Computed values

MgZnO2 (Pmc21) with Sb on 6.25% of the Mg sites (1.3×10²¹ cm⁻³), ordered alloy, periodic array of neutral dopants, at the undoped r2SCAN lattice, site symmetry m, no spin-orbit coupling | LAK on r2SCAN geometries (remark: not checked against measurements) | calculated Eg (undoped host): 2.852 eV